Computed values

At the HSE level, Cl3Li4NbS2 (R-3m, #166) shows a calculated lowest direct bandgap of 1.63 eV.